First-principles data

With r2SCAN+rVV10//rev-vdW-DF2, we obtain for MoO2Br2 adsorbed on NH-precovered Mo(321) with 12.6 NH per nm² (A = 1.11 nm²) (remark: the same calculation in rev-vdW-DF2 missed its lab check on clean surfaces; it may split as it lands; a ligand has nearly left the adsorbed molecule; an adsorbed state may be short-lived) a ΔΔE_ads vs. clean surface (positive = weaker binding) of 3.00 eV.

Calculations on the reaction Ta(CH3O)5* → Ta(CH3O)4* + CH3O* on N-terminated ε-TaN(10-11) with rev-vdW-DF2 yield a r(Ta···O) of the scissile bond in the transition structure of 2.79 Å, a magnitude of the imaginary frequency at the transition state in the rigid-slab approximation of 114 cm^-1, a q_Bader(ads) at the TS of -0.59 e and a change in forward activation energy on including zero-point energy of 0.01 eV.

Calculations on an O atom (neighbours Ga at 1.82 Å (which has 4 O), Zn at 2.04 Å (4 O), In at 2.15 Å (5 O); 4.0 Å from the defect) at an O vacancy (charge 0; the missing O was bonded to 2 In and 1 Zn; nearest metals Zn at 1.6 Å, In at 1.9 Å, In at 1.9 Å, Ga at 3.3 Å and Zn at 3.6 Å) in amorphous InGaZnO4 quenched at 3 K/ps with r2SCAN with a full core hole (remark: such values missed their lab check; a learned potential made the glass) yield an O K-edge onset energy relative to that of the same atom in the defect-free cell of -0.25 eV and a shift of the intensity-weighted mean energy of the O K-edge absorption vs. the same atom with the defect absent of -0.05 eV.

Calculations on a Zn atom (bonded to 4 O; 3.26 Å from the defect) at interstitial H (charge -1; as H on metal; nearest metals Ga at 1.7 Å, Zn at 1.7 Å, Ga at 2.6 Å, Zn at 2.9 Å and Zn at 3.3 Å) in gallium zinc oxide (amorphous, 1 Ga per 2 Zn) with HSE06 on r2SCAN geometries (remark: such values missed their lab check; a learned potential made the glass; usually not the lowest form at this charge; the sign means little, as η is near 1) yield an electric quadrupole interaction constant C_Q(⁶⁷Zn) of -12.1 MHz.

With r2SCAN+rVV10, we obtain for the Rh monomer at an A step (square microfacet) on Al(111) (remark: this method missed its lab check on metal adatoms; one such structure, met by chance) an atomic adsorption energy with respect to the isolated atom, once incorporated into or reconstructing the surface of -7.361 eV.

With r2SCAN ΔSCF on r2SCAN+rVV10 geometries, we obtain for an O atom (in a molecule with no bond to the surface; bonded to C; one of 2 alike) of intact adsorbed RuCpEt(CO)2 on silanol-terminated SiO2 (α-cristobalite, (101) face) with 4.9 single ≡Si–OH sites per nm² (coverage = 0.61/nm2) (remark: not checked against measurements) a core-level O 1s binding-energy shift (relative to O bonded to C in gaseous RuCpEt(CO)2) of 0.28 eV, an initial-state part of the O 1s shift (relative to O bonded to C in gaseous RuCpEt(CO)2) of 0.88 eV and a final-state (screening) part of the O 1s shift (relative to O bonded to C in gaseous RuCpEt(CO)2) of -0.60 eV.

Calculations on a substitutional P impurity at the Te site in CdTe with DD-RSH-CAM (remark: spin-orbit coupling matters here, and is left out; may be too deep; this method missed its lab check) yield an E(0/-) - E_VBM of 0.32 eV and an E_CBM - E(0/-) of 1.64 eV. Measurements on CdTe (F-43m) find a defect level above the valence band of 68.2 meV, or 0.0682 eV (for P, acceptor, Te site, photoluminescence).

With HISS, we obtain for an O vacancy close to the o-Hf0.5Zr0.5O2(100)/a-Al2O3 heterointerface (3.9 Å into the amorphous Al2O3 from interface 2, at a site bonded to 3 Al, Fermi level at the VBM of orthorhombic Hf0.5Zr0.5O2, against O2 molecules) (remark: one site in one model; not checked against measurements) a ΔHf (q = +1) of 2.73 eV.